Simulation summary

- bare Cu(111) surface, ordered monolayer of the thiol C12H26S (R-SH → RS* + ½ H2, R = dodecyl), packing density 4.55 molecules/nm², 1 per supercell: rev-vdW-DF2 (remark: not checked against measurements; without the metal adatoms that real thiolates bind) reaction energy per molecule relative to the uncoated surface and gas-phase molecules (negative = favorable) -2.05 eV, area-normalised energy of reaction between the uncoated substrate and the vapour (negative when exothermic) -9.3 eV/nm²
- clean (0001) facet of α-phase Al₂O₃, ordered monolayer of the thiol C12H23F3S (R-SH → RS* + H*, R = 12,12,12-trifluorododecyl, H* on a surface anion), packing density 3.41 molecules/nm², 2 per supercell: r2SCAN+rVV10 on rev-vdW-DF2 geometries (remark: not checked against measurements) reaction energy per molecule relative to the uncoated surface and gas-phase molecules (negative = favorable) -2.47 eV
- bare m-HfO₂(1̄11) surface, ordered monolayer of the thiol C8H18S (R-SH → RS* + H*, R = octyl, H* on a surface anion), packing density 2.29 molecules/nm², 1 per supercell: rev-vdW-DF2 (remark: not checked against measurements) reaction energy per molecule relative to the uncoated surface and gas-phase molecules (negative = favorable) -2.16 eV, area-normalised energy of reaction between the uncoated substrate and the vapour (negative when exothermic) -4.9 eV/nm²
- bare Mo(110) surface, ordered monolayer of the amine C8H19N (R-NH2 → RNH2*, R = octyl), packing density 3.58 molecules/nm², 1 per supercell: optB88-vdW on rev-vdW-DF2 geometries (remark: not checked against measurements) reaction energy per molecule relative to the uncoated surface and gas-phase molecules (negative = favorable) -2.00 eV